Sc2Hf3N4 [P-3m1], (10-11) surface, 8.1 Å film; DFT-r2SCAN; vacuum work function 3.4 eV
(010)-oriented AuTe2Cl surface [Cm], 6.0 Å film; DFT-r2SCAN; vacuum work function 5.5 eV
ZrSnS2Te2 [Pm], isolated sheet, 1 layer; DFT-r2SCAN (remark: doubtful); vacuum work function 5.6 eV
Ti3In3Al2 [P-62m], (10-10) surface, 6.4 Å film; MS0; vacuum work function 3.8 eV
(110)-oriented ZnAl3 surface [P4/mmm], 4.0 Å film; rMS-RPBEl; vacuum work function 4.3 eV
(100)-oriented LaAuN surface [P4/nmm], 9.1 Å film; DFT-PBEsol; vacuum work function 3.0 eV
(001)-oriented Hf5Ru6Sn surface [Immm], 6.8 Å film; r2SCAN+SOC; vacuum work function 4.5 eV
Ta2NbP3, slab model of the (10-10) surface, about 10 Å thick ({11-20} on the underlying hexagonal axes), with Ti for the outermost Ta; DFT-HSE06; vacuum work function 3.9 eV
RhCoNiAl3 [P3m1], (11-20) surface, 6.1 Å film; DFT-HSE06 (remark: doubtful); vacuum work function 4.8 eV
LiZrRhPb [F-43m], (110) surface, 13.7 Å film; DFT (LDA); vacuum work function 3.4 eV
(11-20)-oriented Zr3NbC2N2 surface [R-3m], 4.8 Å film; DFT-PBEsol; vacuum work function 3.4 eV
Ag4Cu, slab model of the (001) surface, about 9 Å thick ({111} on the underlying cubic axes); DFT-r2SCAN; vacuum work function 4.5 eV
(10-10)-oriented NbMnAs surface [P-62m], 22.3 Å film; DFT-HSE06 (remark: not the ground state; doubtful); vacuum work function 3.9 eV
(10-10)-oriented Pd2InGa surface [P6_3/mmc], 10.8 Å film; DFT-HSE06; vacuum work function 4.4 eV
Cu2Al, (10-10) film, about 11 Å thick ({211} on the underlying cubic axes), with Pt for the outermost Al; TASK; vacuum work function 4.5 eV
(110)-oriented Sr2Ca2Mg surface [I4/mmm], 5.9 Å film; optB88-vdW; vacuum work function 2.5 eV